Task: estimate the r2SCAN result for Sn substituting for Sb (site 2 of 3) in Al4B2As3Sb3 [Cm] (1 in 9).
Answer: energy of substitution 0.91 eV

Q: What does r2SCAN give for a Ge-on-O substitution (site 7 of 9) in V₃Ba₂O₉ [P2₁, No. 4] (substituted fraction x = 1/18) (remark: doubtful)?
A: The energy of substitution is 6.26 eV.

Task: estimate the r2SCAN result for a Zn-on-Ag substitution in CdCuAgGeSe₄ [I4̄, No. 82] (substituted fraction x = 1/4).
Answer: energy of substitution -0.27 eV

Q: What does rVV10 give for Te substituting for I in ZrIBr2 [Ama2] (1 in 8)?
A: The energy of substitution is 0.64 eV.

Task: estimate the r2SCAN result for an Au-on-Ni substitution in Ga₄NiPd₃ [R3, No. 146] (substituted fraction x = 1/4).
Answer: energy of substitution 0.04 eV

Q: What does r2SCAN give for a W-on-Si substitution in B20 nickel monosilicide [P2₁3, No. 198] (substituted fraction x = 1/16)?
A: The energy of substitution is 0.75 eV.

Task: estimate the SevenNet-0 (machine-learned potential) result for a Sb-on-Ge substitution (site 1 of 3) in Ir₃La₂MgGe₄ [C222, No. 21] (substituted fraction x = 1/12).
Answer: energy of substitution 0.23 eV

Task: estimate the PBEsol result for a Hf-on-Ta substitution in beta-TaNO (substituted fraction x = 1/8).
Answer: energy of substitution 0.32 eV